DFT results

rhombohedral AlNiF₆ in R3̄, in the unit cell of CrNiF₆
functional: r²SCAN
remark: doubtful: two programs disagree under PBEsol
avg. NN distance at the Al site (6 neighbors): 1.817 angstrom

monoclinic YScAl₂N₄ in C2/m
functional: r²SCAN
avg. NN distance at the Al site (6 neighbors): 2.138 angstrom

monoclinic ordered Sc₀.₅Al₀.₅N in C2/m
functional: r²SCAN
avg. NN distance at the Al site (6 neighbors): 2.113 angstrom

monoclinic AlTaSe₄ in P2/c
functional: PBEsol
avg. NN distance at the Al site (6 neighbors): 2.545 angstrom

monoclinic AlNbO₄ in P2₁/c
functional: r²SCAN
avg. NN distance at the Al site (6 neighbors): 1.933 angstrom

monoclinic Li₂YAlSeS₃ in Pm
functional: r²SCAN
avg. NN distance at the Al site (6 neighbors): 2.534 angstrom

monoclinic Li₂AlRhO₄ in P2/m
functional: r²SCAN
avg. NN distance at the Al site (6 neighbors): 1.929 angstrom

monoclinic La₂LuAlO₆ in P2₁/c
functional: r²SCAN
avg. NN distance at the Al site (6 neighbors): 1.935 angstrom

monoclinic Sc₂AlN₃ in P2₁/m
functional: r²SCAN
avg. NN distance at the Al site (6 neighbors): 2.118 angstrom

Ba3Pd3Zn3AlSi2 in Cm
functional: PBEsol
avg. NN distance at the Al site (6 neighbors): 2.560 angstrom

monoclinic Al₂CrN₃ in C2/m
functional: PBEsol
avg. NN distance at the Al site (6 neighbors): 2.030 angstrom

monoclinic BiAlTe₃ in P2₁/m
functional: PBEsol
avg. NN distance at the Al site (6 neighbors): 2.820 angstrom

monoclinic LuAlNb₂O₈ in Cm
functional: r²SCAN
avg. NN distance at the Al site (6 neighbors): 1.978 angstrom